DFT results

crystal, space group, case, functional, remark, result
Sr3B2S6, "C2/c, #15", "substitutional neodymium impurity at the strontium site, 8f site at (0.16, 0.49, 0.59)", r2SCAN with HSE06 band edges, further charges may be stable, "N_unpaired (excluding 4f, q = +1) 0.00; N_unpaired (excluding 4f, q = 0) 1"
(010)-oriented Mn2Ir surface, "Cmcm, #63", "outermost layer Mn, subsurface Ir", DFT-r2SCAN, -, Δz of surface Mn (positive away from the slab center) 0.15 angstrom
(001)-oriented Bi2B8O15 surface, "P-1, #2", "outermost layer O, subsurface BiB2O3, from the bulk band edges", DFT-r2SCAN, -, ionisation energy 5.23 eV
hafnon (HfSiO4), -, hydrogen in an interstitial position, r2SCAN with HSE06 band edges, -, trap level E_t − E_v (1+/1−) 4.61 eV; trap depth E_c − E_t (1+/1−) 2.64 eV
(001)-oriented ordered GeTe0.75S0.25 surface, "P2/c, #13", "outermost layer Ge, subsurface Ge and Te3S, from the bulk band edges", DFT-HSE06, -, ionisation energy 4.36 eV
(001)-oriented Mn2Au5 surface, "C2/m, #12", "outermost layer a half layer of Au, subsurface Au, Mn, Au, Au and Mn", DFT-r2SCAN, -, Δz of surface Au (positive away from the slab center) -0.16 angstrom
Ni2Sc2O7, "Fd-3m, #227", "hydrogen in an interstitial position, atomic chemical potentials pinned by the products of host decomposition", r2SCAN with HSE06 band edges, -, E_form (E_F at midgap) 0.47 eV
(001)-oriented AgHfF5 surface, "Immm, #71", "outermost layer F, subsurface AgHfF3", DFT-r2SCAN, -, unoccupied surface-state position below the conduction band edge 0.42 eV; average surface stress (f_xx + f_yy)/2 (positive in tension) 0.6 N/m